Computed values

At the r2SCAN-D4/SMD//B3LYP-D4 level, F⁻-mediated splitting of SiF3-N(CH3)2 (SiCN model cluster) at its Si–N bond under aqueous conditions (3 further explicit waters, etchant at 1 mol/L, associative path) (remark: this method missed its lab check; rough, as its top isn't a saddle; ωB97M-V's Si-N barriers are far below those from measured etch rates) shows a Gibbs free energy barrier at 25 °C (largest rise from the reactants or any preceding minimum) of 36.1 kJ/mol and a log₁₀(k_TST/s⁻¹) per bond (25 °C, [etchant] = 1 M) of 6.5.
According to optB86b-vdW on r2SCAN geometries, substitutional vanadium on the Si site in NiSi2 (nickel disilicide) (Fm-3m) (remark: not checked against measurements) has a heat of solution of vanadium (references: bulk V and bulk Si) of 0.35 eV.
At the r²SCAN level, Hf replacing Si near the interface of HfO2 on Si(001) (8.1 Å into the Si from interface 2, the lower (001) face of Si against HfO2, at a site bonded to 4 Si, Fermi level at the VBM of Si, against hcp Hf and Si) (remark: one site in one model; includes a wider rearrangement of the stack; its depth differs with its charge; not checked against measurements) shows a formation energy of the defect with charge q = +2 of 2.92 eV and a formation energy of the defect with charge q = +1 of 2.84 eV.
According to rev-vdW-DF2, the reaction SiO* → O* + Si* on Si-terminated Mo3Si(110) precovered with 17.7 Si per nm² (1.35 nm² cell) (remark: not checked against measurements; the surface itself rearranges; the search may have missed a lower arrangement of the layer) has a reaction energy with each species adsorbed separately of -0.20 eV.